First-principles data

crystal, case, method, remark, oxygen-17 quadrupolar coupling C_Q [MHz], EFG asymmetry parameter η
amorphous InGaZnO4 of low density (5.24 g/cm³), "O atom (bonded to 2 In and 2 Zn at 1.92 to 2.42 Å), defect-free, quenched sample 1", r2SCAN, such values missed their lab check; a learned potential made the glass, -3.23, 0.86